CH2CC* + O* → CHCC* + OH* step on the (110) surface of W by harmonic transition-state theory on r2SCAN+rVV10//rev-vdW-DF2 (remark: the same calculation in rev-vdW-DF2 missed its lab check on barriers) → log10 of the forward rate constant in s⁻¹ (200 °C, per site at unit coverages) -5.1, log10 of the forward rate constant in s⁻¹ (300 °C, per site at unit coverages) -2.0, log10 of the forward rate constant in s⁻¹ (400 °C, per site at unit coverages) 0.2, log10 of the backward rate constant in s⁻¹ (300 °C, per site at unit coverages) 6.0
CHCC(CH)CHC* → CHCCHC* + CHC* on Ru(10-15) by harmonic transition-state theory on r2SCAN+rVV10//rev-vdW-DF2 (remark: the same calculation in rev-vdW-DF2 missed its lab check on barriers) → log10 of the forward rate constant in s⁻¹ (200 °C) 9.4, log10 of the forward rate constant in s⁻¹ (300 °C) 10.1, log10 of the forward rate constant in s⁻¹ (400 °C) 10.6, log10 of the backward rate constant in s⁻¹ (300 °C, per site at unit coverages) 0.3
formation of MoONCl* and Cl* from MoONCl2* on the Mo/N-terminated β-Mo2N(001) slab by harmonic transition-state theory on r2SCAN+rVV10//rev-vdW-DF2 (remark: the same calculation in rev-vdW-DF2 missed its lab check on barriers) → log10 of the forward rate constant in s⁻¹ (200 °C) 11.3, log10 of the forward rate constant in s⁻¹ (300 °C) 11.6, log10 of the forward rate constant in s⁻¹ (400 °C) 11.8, log10 of the backward rate constant in s⁻¹ (300 °C, per site at unit coverages) 11.1
decomposition of surface-bound CH3OH to surface-bound CH2OH and H on Rh(111) with 7.0 coadsorbed Cl atoms per nm², 1.01 nm² cell by harmonic transition-state theory on optB88-vdW//rev-vdW-DF2 (remark: the same calculation in rev-vdW-DF2 missed its lab check on clean surfaces' barriers) → log10 of the forward rate constant in s⁻¹ (200 °C) 2.8, log10 of the forward rate constant in s⁻¹ (300 °C) 4.5, log10 of the forward rate constant in s⁻¹ (400 °C) 5.7, log10 of the backward rate constant in s⁻¹ (300 °C, per site at unit coverages) 9.0, log10 of the reaction probability per collision from the gas (300 °C, if the layer doesn't block it) -8.5
bond scission of adsorbed BH2OH that gives BHOH* and H* on molybdenum (321) by harmonic transition-state theory on optB88-vdW//rev-vdW-DF2 (remark: the same calculation in rev-vdW-DF2 missed its lab check on barriers) → log10 of the forward rate constant in s⁻¹ (200 °C) 11.1, log10 of the forward rate constant in s⁻¹ (300 °C) 11.5, log10 of the forward rate constant in s⁻¹ (400 °C) 11.8, log10 of the backward rate constant in s⁻¹ (300 °C, per site at unit coverages) 6.2, log10 of the reaction probability per collision from the gas (300 °C) 0.0
loss of one H atom from adsorbed PH2 to the surface, forming PH* and H*, on Si-terminated MoSi2(112) in the tetragonal phase by harmonic transition-state theory on rev-vdW-DF2 (remark: this method missed its lab check on barriers) → log10 of the forward rate constant in s⁻¹ (200 °C) 6.8, log10 of the forward rate constant in s⁻¹ (300 °C) 7.8, log10 of the forward rate constant in s⁻¹ (400 °C) 8.4, log10 of the backward rate constant in s⁻¹ (300 °C, per site at unit coverages) 4.4
the reaction CH3C(CH)NCHCHNC(CH2)CH3* → CH3C(CH)NCHCHNC(CH)CH3* + H* on Al/Ni-terminated NiAl(110) by harmonic transition-state theory on r2SCAN+rVV10//rev-vdW-DF2 (remark: the same calculation in rev-vdW-DF2 missed its lab check on barriers) → log10 of the forward rate constant in s⁻¹ (200 °C) 9.6, log10 of the forward rate constant in s⁻¹ (300 °C) 10.2, log10 of the forward rate constant in s⁻¹ (400 °C) 10.6, log10 of the backward rate constant in s⁻¹ (300 °C, per site at unit coverages) 7.8
*COOH → *CO2 + *H on RuAl(100) (Al-terminated) by harmonic transition-state theory on optB88-vdW//rev-vdW-DF2 (remark: the same calculation in rev-vdW-DF2 missed its lab check on barriers) → log10 of the forward rate constant in s⁻¹ (200 °C) -0.9, log10 of the forward rate constant in s⁻¹ (300 °C) 1.4, log10 of the forward rate constant in s⁻¹ (400 °C) 3.1, log10 of the backward rate constant in s⁻¹ (300 °C, per site at unit coverages) -5.4
splitting of chemisorbed or physisorbed P(CH3)2 into PCH3* + CH3* on aluminum-terminated θ-CuAl2(001) by harmonic transition-state theory on RPBE//rev-vdW-DF2 → log10 of the forward rate constant in s⁻¹ (200 °C) -2.0, log10 of the forward rate constant in s⁻¹ (300 °C) 0.7, log10 of the forward rate constant in s⁻¹ (400 °C) 2.6, log10 of the backward rate constant in s⁻¹ (300 °C, per site at unit coverages) -4.9
SiH3OC(CH3)(CHC(CH3)(O))* → SiH2OC(CH3)(CHC(CH3)(O))* + H* on Ni/Si-terminated NiSi(111) by harmonic transition-state theory on RPBE//rev-vdW-DF2 (remark: a lower, chelated state may have been missed; the barrier may be too low, as DFT didn't follow the whole path) → log10 of the forward rate constant in s⁻¹ (200 °C) 10.2, log10 of the forward rate constant in s⁻¹ (300 °C) 10.5, log10 of the forward rate constant in s⁻¹ (400 °C) 10.8
reaction Ta(NH)* → TaN* + H* on N-terminated ε-TaN(10-11) by harmonic transition-state theory on optB88-vdW//rev-vdW-DF2 (remark: the same calculation in rev-vdW-DF2 missed its lab check on barriers) → log10 of the forward rate constant in s⁻¹ (200 °C) 3.8, log10 of the forward rate constant in s⁻¹ (300 °C) 5.4, log10 of the forward rate constant in s⁻¹ (400 °C) 6.5, log10 of the backward rate constant in s⁻¹ (300 °C, per site at unit coverages) -2.3
CHCHCC(C)O* + O* → CCHCC(C)O* + OH* step on the (211) surface of Ir by harmonic transition-state theory on optB88-vdW//rev-vdW-DF2 (remark: the same calculation in rev-vdW-DF2 missed its lab check on barriers) → log10 of the forward rate constant in s⁻¹ (200 °C, per site at unit coverages) -8.2, log10 of the forward rate constant in s⁻¹ (300 °C, per site at unit coverages) -4.6, log10 of the forward rate constant in s⁻¹ (400 °C, per site at unit coverages) -2.0, log10 of the backward rate constant in s⁻¹ (300 °C, per site at unit coverages) -1.1